Simulation summary

amorphous Al2O3 slab bearing 7.2 OH per square nanometer of surface, band of the bend of OH bonded to two Al (the 3rd highest in wavenumber of 6 such; one mode per cell), cell area 1.1 nm² by rev-vdW-DF2 (remark: such values missed their lab check in r2SCAN+rVV10; one small patch, and a learned potential made the glass) → harmonic wavenumber 973 cm-1
MoO(OH)I2 adsorbed on Mo(321) by optB88-vdW//rev-vdW-DF2 (remark: the same calculation in rev-vdW-DF2 missed its lab check; a bond is so stretched that an adsorbate may be little more than its pieces; some starts fell apart, so it may be short-lived) → formation energy (against Mo(s), HI(g), H2O(g) and H2(g)) -7.84 eV
Ce:ZrO2, tetragonal P42/nmc, 6.25% cation-site substitution, dopants ordered into adjacent cation planes in turn perpendicular to the polar-phase c axis, σ = 0, Zr30Ce2O64 supercell by LDA → shortest edge of the pseudocubic cell 5.053 Å, middle edge of the pseudocubic cell 5.055 Å, longest edge of the pseudocubic cell 5.125 Å
a rearranged form of hydroxylated hexagonal La2O3(0001), with OH, after adsorbing 3.3 HF per nm², 1.20 nm² cell by r²SCAN+rVV10 (remark: a rebuilt layer, which a real surface needn't reach; from a provisional projection) → mean F-La ICOHP (added F bonded to 2 La) -2.98 eV, mean F-La bond order ICOBI (added F bonded to 2 La) 0.35